* orthorhombic strontium stannate in Pnma, no. 62, +2% uniaxial strain parallel to [010]: PBE hole eff. mass (directional harmonic avg.) 2.132 mₑ, strain-induced change in total energy 2.890 meV atom⁻¹, stress along the uniaxial loading direction (positive for tension) 3.411 GPa
* ScGa2BP4 in Pm, at 4 GPa: LDA hole eff. mass (directional harmonic avg.) 0.627 mₑ
* In3GaO6 in R3: LDA (remark: doubtful) hole eff. mass (directional harmonic avg.) 3.189 mₑ
* tetragonal H4ScNF4 in I4/mcm, no. 140, P = 6 GPa: GLLB-SC (remark: doubtful) hole eff. mass (directional harmonic avg.) 1.693 mₑ
* GeSi3O8 in C2, -1.6% uniaxial strain along [010]: r2SCAN hole eff. mass (directional harmonic avg.) 2.417 mₑ, strain-induced change in total energy 0.839 meV atom⁻¹, stress along the uniaxial loading direction (positive for tension) -0.802 GPa
* α-cristobalite-like carbon dioxide, -2.4% isotropic strain within the (001) plane: LDA hole eff. mass (directional harmonic avg.) 1.398 mₑ
* tetragonal SrAl2PbO6 in I-42m, no. 121, at the lattice parameters of SrAl2TiO6: r2SCAN hole eff. mass (directional harmonic avg.) 1.437 mₑ
* La2ScAlO6 in P4/mmm: RPBE hole eff. mass (directional harmonic avg.) 0.752 mₑ
* monoclinic Sn3GeSe4 in Pm, no. 6, +0.5% isotropic strain within the (001) plane: optB88-vdW hole eff. mass (directional harmonic avg.) 0.411 mₑ, strain-induced change in total energy 0.352 meV atom⁻¹, mean in-plane stress (negative in compression) 0.384 GPa
* orthorhombic W3MoS8 in Imm2, no. 44, -2% uniaxial strain parallel to [100]: GFN1-xTB (tight binding) hole eff. mass (directional harmonic avg.) 0.774 mₑ, strain-induced change in total energy 4.132 meV atom⁻¹, stress along the uniaxial loading direction (positive for tension) -3.962 GPa
* trigonal YScInN3 in P3m1, no. 156: vdW-DF2 (remark: doubtful) hole eff. mass (directional harmonic avg.) 0.466 mₑ
* hexagonal boron nitride, under biaxial strain of +2% in the (0001) plane, other dimensions fixed: BLYP (remark: doubtful) hole eff. mass (directional harmonic avg.) 0.994 mₑ